Computed values

formula, symmetry, case, theory, remark, softest optical mode frequency at q = 0 (negative if unstable) [1/cm]
InGaN2, P3m1, "+2.4% strain along [0001], no Poisson relaxation", GFN1-xTB (tight binding), -, 80.78
InAlPSb, Pmm2, (001)-plane biaxial strain: -2%, PET-OMat-S (machine-learned potential), -, 62.41
rutile NiF2, P42/mnm, -0.8% biaxial strain in the (001) plane, MACE-MPA-0 (machine-learned potential), -, -33.09
CuTi, Cmcm, -, PET-MAD-S 1.6 (machine-learned potential), doubtful: it relaxed to a cell whose proportions differ from the given one's by over 8%, 107.2
L10 FeNi, P4/mmm, "-3% strain along [110], no Poisson relaxation", DFT (PBE), -, 211.7
TiPb2TaO6, Pmm2, -, PET-OMat-S (machine-learned potential), -, 12.82
LaFeSi, P4/nmm, uniaxially strained by -1.5% along [001], r2SCAN meta-GGA, -, 96.34
Sn2Ge3Te5, C2/m, -, MACE-MPA-0 (machine-learned potential), -, -53.56
Cu2NiO3, P42/mmc, -, PET-MAD-S 1.6 (machine-learned potential), -, 34.71
Ti2InC MAX phase, -, -, r2SCAN meta-GGA, -, 67.22
InGaAsSb, R3m, (0001)-plane biaxial strain: +2.4%, MACE-MPA-0 (machine-learned potential), -, 46.88
B2NP, P3m1, "+1% strain along [1-100], no Poisson relaxation", GFN1-xTB (tight binding), -, 266.9